{"compound": "HfSc5N5", "space_group": "C2/m", "method": "r2SCAN", "phonon-limited resistivity at 300 K along the most conductive direction (r2SCAN) [μΩ-cm]": 18.36}
{"compound": "CsTi6Ge2Si4Te6", "space_group": "Fmmm", "method": "r2SCAN", "phonon-limited resistivity at 300 K along the most conductive direction (r2SCAN) [μΩ-cm]": 16.19, "r2SCAN electrical resistivity anisotropy ratio (max/min)": 392.49, "phonon-limited resistivity at 77 K from the Ziman formula (r2SCAN) [μΩ-cm]": 2.75, "r2SCAN relative temperature coefficient of the electron-phonon resistivity, d(ln ρ)/dT, at 300 K [% per K]": 0.396, "electron transport lifetime τ_tr at 300 K (Drude model, r2SCAN) [fs]": 25.1, "r2SCAN plasma frequency [eV]": 2.78}
{"compound": "KCu3AuTe2", "space_group": "P4/nmm", "method": "r2SCAN", "phonon-limited resistivity at 300 K along the most conductive direction (r2SCAN) [μΩ-cm]": 32.11, "r2SCAN electrical resistivity anisotropy ratio (max/min)": 54.17, "phonon-limited resistivity at 77 K from the Ziman formula (r2SCAN) [μΩ-cm]": 10.58, "r2SCAN relative temperature coefficient of the electron-phonon resistivity, d(ln ρ)/dT, at 300 K [% per K]": 0.341, "electron transport lifetime τ_tr at 300 K (Drude model, r2SCAN) [fs]": 9.7, "r2SCAN plasma frequency [eV]": 3.26}
{"compound": "Nb5C4N", "space_group": "C2/m", "method": "r2SCAN", "phonon-limited resistivity at 300 K along the most conductive direction (r2SCAN) [μΩ-cm]": 36.68, "r2SCAN electrical resistivity anisotropy ratio (max/min)": 1.43, "phonon-limited resistivity at 77 K from the Ziman formula (r2SCAN) [μΩ-cm]": 5.75, "r2SCAN relative temperature coefficient of the electron-phonon resistivity, d(ln ρ)/dT, at 300 K [% per K]": 0.393, "electron transport lifetime τ_tr at 300 K (Drude model, r2SCAN) [fs]": 3.3, "r2SCAN plasma frequency [eV]": 5.97}
{"compound": "Be3NiCo", "space_group": "I4mm", "method": "r2SCAN", "phonon-limited resistivity at 300 K along the most conductive direction (r2SCAN) [μΩ-cm]": 7.26, "r2SCAN electrical resistivity anisotropy ratio (max/min)": 1.41, "phonon contribution to the electrical resistivity at 77 K (Ziman formula) [μΩ-cm]": 0.63, "r2SCAN relative temperature coefficient of the electron-phonon resistivity, d(ln ρ)/dT, at 300 K [% per K]": 0.449, "electron transport lifetime τ_tr at 300 K (Drude model, r2SCAN) [fs]": 27.4, "r2SCAN plasma frequency [eV]": 4.72}
{"compound": "NiSmBN", "space_group": "P4/nmm", "method": "r2SCAN", "phonon-limited resistivity at 300 K along the most conductive direction (r2SCAN) [μΩ-cm]": 23.02, "r2SCAN electrical resistivity anisotropy ratio (max/min)": 1.10, "phonon-limited resistivity at 77 K from the Ziman formula (r2SCAN) [μΩ-cm]": 1.77, "temperature coefficient of the phonon-limited resistivity at 300 K [% per K]": 0.457, "electron transport lifetime τ_tr at 300 K (Drude model, r2SCAN) [fs]": 9.4, "r2SCAN plasma frequency [eV]": 4.68}
{"compound": "Ni4YP2", "space_group": "P42/mnm", "method": "r2SCAN", "phonon-limited resistivity at 300 K along the most conductive direction (r2SCAN) [μΩ-cm]": 38.74, "r2SCAN electrical resistivity anisotropy ratio (max/min)": 1.59, "phonon contribution to the electrical resistivity at 77 K (Ziman formula) [μΩ-cm]": 6.04, "r2SCAN relative temperature coefficient of the electron-phonon resistivity, d(ln ρ)/dT, at 300 K [% per K]": 0.385, "electron transport lifetime τ_tr at 300 K (Drude model, r2SCAN) [fs]": 13.7, "r2SCAN plasma frequency [eV]": 2.64}
{"compound": "Hg4MgEr3", "space_group": "Im-3m", "method": "r2SCAN", "phonon-limited resistivity at 300 K along the most conductive direction (r2SCAN) [μΩ-cm]": 31.71, "r2SCAN electrical resistivity anisotropy ratio (max/min)": 1.00, "phonon-limited resistivity at 77 K from the Ziman formula (r2SCAN) [μΩ-cm]": 7.04, "r2SCAN relative temperature coefficient of the electron-phonon resistivity, d(ln ρ)/dT, at 300 K [% per K]": 0.341, "electron transport lifetime τ_tr at 300 K (Drude model, r2SCAN) [fs]": 10.7, "r2SCAN plasma frequency [eV]": 3.80}
{"compound": "Ti4AlN5", "space_group": "I4/mmm", "method": "r2SCAN", "phonon-limited resistivity at 300 K along the most conductive direction (r2SCAN) [μΩ-cm]": 20.37, "r2SCAN electrical resistivity anisotropy ratio (max/min)": 4.03, "phonon-limited resistivity at 77 K from the Ziman formula (r2SCAN) [μΩ-cm]": 1.96, "r2SCAN relative temperature coefficient of the electron-phonon resistivity, d(ln ρ)/dT, at 300 K [% per K]": 0.437, "electron transport lifetime τ_tr at 300 K (Drude model, r2SCAN) [fs]": 4.6, "r2SCAN plasma frequency [eV]": 6.27}
{"compound": "Ta2Se", "space_group": "C2/m", "method": "r2SCAN", "phonon-limited resistivity at 300 K along the most conductive direction (r2SCAN) [μΩ-cm]": 65.86, "r2SCAN electrical resistivity anisotropy ratio (max/min)": 1.83, "phonon-limited resistivity at 77 K from the Ziman formula (r2SCAN) [μΩ-cm]": 15.33, "r2SCAN relative temperature coefficient of the electron-phonon resistivity, d(ln ρ)/dT, at 300 K [% per K]": 0.355, "electron transport lifetime τ_tr at 300 K (Drude model, r2SCAN) [fs]": 7.2, "r2SCAN plasma frequency [eV]": 2.77}
{"compound": "Dy2MgPd2", "space_group": "P4/mbm", "method": "r2SCAN", "phonon-limited resistivity at 300 K along the most conductive direction (r2SCAN) [μΩ-cm]": 31.39, "r2SCAN electrical resistivity anisotropy ratio (max/min)": 1.75, "phonon-limited resistivity at 77 K from the Ziman formula (r2SCAN) [μΩ-cm]": 7.59, "r2SCAN relative temperature coefficient of the electron-phonon resistivity, d(ln ρ)/dT, at 300 K [% per K]": 0.345, "electron mean free time in the Drude model at 300 K [fs]": 8.5, "r2SCAN plasma frequency [eV]": 3.95}
{"compound": "L12 Ga3Lu", "method": "r2SCAN", "phonon-limited resistivity at 300 K along the most conductive direction (r2SCAN) [μΩ-cm]": 12.55, "r2SCAN electrical resistivity anisotropy ratio (max/min)": 1.00, "phonon-limited resistivity at 77 K from the Ziman formula (r2SCAN) [μΩ-cm]": 2.33, "r2SCAN relative temperature coefficient of the electron-phonon resistivity, d(ln ρ)/dT, at 300 K [% per K]": 0.351, "electron transport lifetime τ_tr at 300 K (Drude model, r2SCAN) [fs]": 6.9, "r2SCAN plasma frequency [eV]": 7.52}